Calculated properties

With r2SCAN+rVV10, we obtain for a freestanding (100)-oriented monoclinic ZrO2 (P21/c) thin film with a thickness of 6 cation layers (with 1 × (O replaced by NH) on each face per 28 Å² cell) (remark: not checked against measurements; sensitive to the arrangement of H; the k-mesh can miss a band edge) an electron affinity (from the bulk band edge, mean of both faces) of 2.20 eV. With r2SCAN+rVV10, we obtain for a free-standing (010) film of 6 cation layers cut from polar orthorhombic (Pca21) Hf0.5Zr0.5O2 (polar axis c, Hf and Zr in alternate planes, with 2 HF taken up on each face per 27 Å² cell) (remark: not checked against measurements; sensitive to the arrangement of H; the k-mesh can miss a band edge) an electron affinity (from the bulk band edge, mean of both faces) of 3.36 eV. Calculations on a vacuum-separated HfO2 (101) slab containing 4 cation planes and constructed from the non-centrosymmetric orthorhombic structure (space group Pca2_1) (polar axis c, with 1 × (OH⁻ added on the positive face and H⁺ added on the negative face) per 36 Å² cell) with HSE06 on r2SCAN+rVV10 geometries (remark: not checked against measurements; sensitive to the arrangement of H; the k-mesh can miss a band edge) yield an electron affinity (from the bulk band edge, polarization's positive face) of 1.10 eV and an electron affinity (from the bulk band edge, polarization's negative face) of 1.20 eV.